Computed values

crystal & case & theory & remark & ¹¹⁵In nuclear quadrupole coupling constant (C_Q) [MHz] \\
\hline
low-density a-InGaZnO$_{4}$ model with ρ = 4.75 g·cm⁻³ & In atom (bonded to 5 O; 3.54 Å from the defect) at an O vacancy holding two H (charge +2; as one H on metal and a hydroxyl; the missing O was bonded to 1 In and 3 Zn; nearest metals Zn at 1.9 Å, In at 1.9 Å, Zn at 2.0 Å, Zn at 3.1 Å and Zn at 3.2 Å) & HSE06 on r2SCAN geometries & such values missed their lab check, which had only other elements; a learned potential made the glass & 262 \\